orthorhombic La2TiO5(001) on hexagonal CaIn2P2(0001) by r2SCAN+rVV10 with HSE06 band edges → valence-band offset (La2TiO5 minus CaIn2P2) -2.76 eV, conduction-band offset (La2TiO5 minus CaIn2P2) 1.20 eV
rhombohedral NaInSe2(01-12) on α-BaCu2S2(101) by r2SCAN+rVV10 with HSE06 band edges → valence-band offset (NaInSe2 minus BaCu2S2) -1.29 eV, conduction-band offset (NaInSe2 minus BaCu2S2) -1.54 eV
P3121 Se(10-10) on P4/nmm NdOBr(001) by r2SCAN+rVV10 with HSE06 band edges (remark: 4f levels left out) → valence-band offset (Se minus NdOBr) 2.54 eV, conduction-band offset (Se minus NdOBr) -1.38 eV
tetragonal AlInP2(112) [zincblende (110)] on γ-Bi2MoO6(100) by r2SCAN+rVV10 with HSE06 band edges → valence-band offset (AlInP2 minus Bi2MoO6) 2.13 eV, conduction-band offset (AlInP2 minus Bi2MoO6) 1.28 eV
half-Heusler LiAlSi(110) on monoclinic Ba2ZnO3(010) by r2SCAN+rVV10 with HSE06 band edges → valence-band offset (LiAlSi minus Ba2ZnO3) 0.95 eV, conduction-band offset (LiAlSi minus Ba2ZnO3) -3.05 eV
orthorhombic PbZrO3(011) on hexagonal MoTe2(0001) by r2SCAN+rVV10 with HSE06 band edges → valence-band offset (PbZrO3 minus MoTe2) -1.58 eV, conduction-band offset (PbZrO3 minus MoTe2) 0.75 eV
monoclinic La2Si2O7(011) on orthorhombic ZnSiN2(010) by r2SCAN+rVV10 with HSE06 band edges → valence-band offset (La2Si2O7 minus ZnSiN2) -0.59 eV, conduction-band offset (La2Si2O7 minus ZnSiN2) 1.48 eV
rhombohedral KHoS2(0001) on olivine-type Ca2GeO4(101) by r2SCAN+rVV10 with HSE06 band edges (remark: 4f levels left out) → valence-band offset (KHoS2 minus Ca2GeO4) 1.79 eV, conduction-band offset (KHoS2 minus Ca2GeO4) -0.48 eV
cubic Si(100) on cubic HfO2(110) by r2SCAN+rVV10 with HSE06 band edges → valence-band offset (Si minus HfO2) 3.46 eV, conduction-band offset (Si minus HfO2) -0.86 eV [observed: the interface of Si with HfO2: valence band offset = 2.5 eV (Si's edge is the higher, film, internal photoemission), conduction band offset = 2 eV (HfO2's edge is the higher, film, internal photoemission)]
TiO2(100) (P42/mnm) on cubic SrSe(100) by r2SCAN+rVV10 with HSE06 band edges → valence-band offset (TiO2 minus SrSe) -2.43 eV, conduction-band offset (TiO2 minus SrSe) -2.00 eV
orthorhombic SrBi2Ta2O9(100) on orthorhombic Bi2TeO6(010) by r2SCAN+rVV10 with HSE06 band edges → valence-band offset (SrBi2Ta2O9 minus Bi2TeO6) 0.12 eV, conduction-band offset (SrBi2Ta2O9 minus Bi2TeO6) 0.89 eV
tetragonal MgSiAs2(001) on tetragonal CdSnP2(100) by r2SCAN+rVV10 (remark: not checked against measurements) → valence-band offset (MgSiAs2 minus CdSnP2) 0.01 eV, conduction-band offset (MgSiAs2 minus CdSnP2) 0.62 eV
I-42d CuAlSe2(110) on P4/nmm CaHCl(001) by r2SCAN+rVV10 with HSE06 band edges → valence-band offset (CuAlSe2 minus CaHCl) 1.47 eV, conduction-band offset (CuAlSe2 minus CaHCl) -1.14 eV
monoclinic Nb2O5(100) on tetragonal CuInSe2(101) by r2SCAN+rVV10 with HSE06 band edges → valence-band offset (Nb2O5 minus CuInSe2) -3.27 eV, conduction-band offset (Nb2O5 minus CuInSe2) 0.10 eV
tetragonal SnO2(110) on orthorhombic SrGd2O4(001) by r2SCAN+rVV10 with HSE06 band edges (remark: 4f levels left out) → valence-band offset (SnO2 minus SrGd2O4) -1.16 eV, conduction-band offset (SnO2 minus SrGd2O4) -3.40 eV
cubic SiGe(110) on tetragonal AlInP2(100) [zincblende (110)] by r2SCAN+rVV10 with dielectric-dependent hybrid r2SCAN band edges (remark: not checked against measurements) → valence-band offset (SiGe minus AlInP2) 1.10 eV, conduction-band offset (SiGe minus AlInP2) -0.26 eV